CoS3Zn2 (space group I-4m2) was studied in HSE, where its calculated least direct gap equals 3.34 eV.